DFT results

4H-silicon carbide, Ta_Si, 4H polytype, charge 0, spin 1/2, on the quasi-cubic site of Si, about C1 symmetry, nucleus: C with 3 Si at 1.85 to 1.86 Å and 1 Ta at 2.08 Å, 2.08 Å from the atom with the most spin by DD-PBE0 on HSE06 geometries (remark: not fully relaxed) → isotropic ¹³C hyperfine coupling a -8.02 MHz, axial ¹³C hyperfine coupling b (A∥ = a + 2b) 2.31 MHz, net spin on the atom (in its Voronoi cell) 0.040 electrons
C (Fd-3m), Ag on C's site, charge +1, spin 1, about C3v symmetry, nucleus: C with 4 C at 1.53 to 1.56 Å, 2.55 Å from the atom with the most spin, mean of 3 alike by DD-PBE0 on HSE06 geometries → isotropic ¹³C hyperfine coupling a 5.73 MHz, axial ¹³C hyperfine coupling b (A∥ = a + 2b) -0.55 MHz, net spin on the atom (in its Voronoi cell) 0.016 electrons